Pd₆SnBi₂ [Pnma] was studied in r2SCAN+rVV10, where its density equals 12.16 g/cm³, its cohesive energy equals 4.25 eV/atom and its states at Fermi level equals 0.38 per eV per atom. Within r²SCAN, V₂NiGa [F4̄3m] is found to have a density of 7.27 g/cm³, an energy above competing phases of 155 meV/atom, a cohesive energy of 4.35 eV/atom and a states at Fermi level of 0.83 per eV per atom. BaPd₂Bi [Pmmn] was studied in r2SCAN+rVV10, where its density equals 8.84 g/cm³, its energy above competing phases equals 19 meV/atom, its cohesive energy equals 4.08 eV/atom and its states at Fermi level equals 0.45 per eV per atom. Within GGA-PBEsol, Pr4N3 [R-3m] is found to have a density of 7.06 g/cm³, an energy above competing phases of -3 meV/atom and a states at Fermi level of 0.39 per eV per atom. Within r²SCAN, Ba₃MoO₆ [Fm3̄m] is found to have a density of 5.81 g/cm³, an energy above competing phases of 103 meV/atom and a cohesive energy of 5.59 eV/atom. Within r2SCAN+D4, AuSbSe [Pca2₁] is found to have a density of 8.33 g/cm³ and an energy above competing phases of 25 meV/atom. double perovskite La₂MgTiO₆ was studied in r2SCAN+rVV10, where its density equals 6.12 g/cm³, its energy above competing phases equals -50 meV/atom and its cohesive energy equals 6.86 eV/atom. Experiment gives LiIO3 (P63) a density of 4.488 g/cm³ (α, single crystal). Within r²SCAN, alpha-LiIO₃ is found to have a density of 4.52 g/cm³, an energy above competing phases of -66 meV/atom and a cohesive energy of 3.27 eV/atom. As measured, Li2In2SiS6 (Cc) has a density of 3.203 g/cm³ (monoclinic, from X-ray cell). Li₂In₂SiS₆ [Cc] was studied in r2SCAN+rVV10, where its density equals 3.21 g/cm³, its energy above competing phases equals -16 meV/atom and its cohesive energy equals 3.93 eV/atom. Within r²SCAN, HfTi2N4 [Pnma] is found to have a density of 7.66 g/cm³, an energy above competing phases of 76 meV/atom and a cohesive energy of 6.67 eV/atom. Hf₆ON [R3̄] was studied in optB86b-vdW, where its density equals 13.39 g/cm³, its energy above competing phases equals -1 meV/atom and its states at Fermi level equals 0.46 per eV per atom. Sr2Ga2GeO7 [P21] was studied in r²SCAN, where its density equals 4.74 g/cm³, its energy above competing phases equals -31 meV/atom and its cohesive energy equals 5.27 eV/atom. CaMg₈ [I4/mmm] was studied in r²SCAN, where its density equals 1.77 g/cm³, its energy above competing phases equals 41 meV/atom, its cohesive energy equals 1.76 eV/atom and its states at Fermi level equals 0.47 per eV per atom. Within r²SCAN, AgCuHgSiTe₄ [I4̄] is found to have a density of 6.37 g/cm³, an energy above competing phases of 2 meV/atom and a cohesive energy of 2.76 eV/atom. Within r2SCAN+rVV10, Tm₂SnTe [R3̄m] is found to have a density of 8.49 g/cm³, an energy above competing phases of 10 meV/atom and a states at Fermi level of 0.16 per eV per atom. CCTO (CaCu₃Ti₄O₁₂) was studied in r2SCAN+U, where its density equals 5.04 g/cm³ and its energy above competing phases equals 1 meV/atom. Measurements on LaCuOS (P4/nmm) find a density of 6.14 g/cm³ (measured density). LaCuOS [P4/nmm] was studied in r²SCAN, where its density equals 6.15 g/cm³, its energy above competing phases equals -21 meV/atom and its cohesive energy equals 5.67 eV/atom. Within r2SCAN+D4, HfSe5 [Cmcm] is found to have a density of 6.02 g/cm³, an energy above competing phases of 27 meV/atom and a states at Fermi level of 0.00 per eV per atom. Within r²SCAN, Ti₆Al₂C [P3̄m1] is found to have a density of 4.23 g/cm³, an energy above competing phases of 26 meV/atom, a cohesive energy of 5.23 eV/atom and a states at Fermi level of 0.76 per eV per atom. Experimentally, Li2O (Fm-3m) has a density of 2010 kg/m³ (298 K, theoretical density) and a cohesive energy of 279 kcal/mol (298 K). Within r²SCAN, Li₂O [Fm3̄m] is found to have a density of 2.08 g/cm³, an energy above competing phases of -734 meV/atom and a cohesive energy of 3.98 eV/atom. When CaSc2O4 (Pnma) is measured, the density is 3.89 g/cm³. CaSc₂O₄ [Pnma] was studied in r²SCAN, where its density equals 3.92 g/cm³, its energy above competing phases equals -17 meV/atom and its cohesive energy equals 6.76 eV/atom. NbS [P6̄m2] was studied in GGA-PBEsol, where its density equals 6.84 g/cm³, its energy above competing phases equals 24 meV/atom and its states at Fermi level equals 0.62 per eV per atom. Within r²SCAN, V₃GeC₂ [P6₃/mmc] is found to have a density of 6.37 g/cm³, an energy above competing phases of 33 meV/atom, a cohesive energy of 6.06 eV/atom and a states at Fermi level of 0.70 per eV per atom. Within r²SCAN, HfGeTe₃ [Pnma] is found to have a density of 6.29 g/cm³, an energy above competing phases of 30 meV/atom and a cohesive energy of 4.00 eV/atom. Ta₅Ga₃ [I4/mcm] was studied in r²SCAN, where its density equals 13.94 g/cm³, its energy above competing phases equals 14 meV/atom, its cohesive energy equals 6.37 eV/atom and its states at Fermi level equals 0.54 per eV per atom. Ba12Pt5Ag [C2/m] was studied in r2SCAN+rVV10, where its density equals 5.55 g/cm³, its energy above competing phases equals 14 meV/atom, its cohesive energy equals 3.94 eV/atom and its states at Fermi level equals 0.55 per eV per atom. Within r²SCAN, Rh₅Sn [Cmmm] is found to have a density of 11.96 g/cm³, an energy above competing phases of 36 meV/atom, a cohesive energy of 5.21 eV/atom and a states at Fermi level of 1.13 per eV per atom. Cs₂Li₂As [R3̄m] was studied in rev-vdW-DF2, where its density equals 3.03 g/cm³, its energy above competing phases equals 36 meV/atom and its states at Fermi level equals 0.36 per eV per atom. Measurements on RbSbBrF3 (P-1) find a density of 4.23 g/cm³ (triclinic, single crystal, measured density). Within r2SCAN+rVV10, RbSbBrF₃ [P1̄] is found to have a density of 4.42 g/cm³, an energy above competing phases of -16 meV/atom and a cohesive energy of 3.69 eV/atom. CaGeSe₂ [R3̄m] was studied in r2SCAN+rVV10, where its density equals 4.64 g/cm³, its energy above competing phases equals 110 meV/atom and its cohesive energy equals 4.10 eV/atom. Within r2SCAN+rVV10, spinel ZnSc₂O₄ is found to have a density of 4.42 g/cm³, an energy above competing phases of 41 meV/atom and a cohesive energy of 6.30 eV/atom. Within r²SCAN, Ca₂Rh₃Sb [R3̄m] is found to have a density of 7.43 g/cm³, an energy above competing phases of -5 meV/atom, a cohesive energy of 4.53 eV/atom and a states at Fermi level of 0.52 per eV per atom.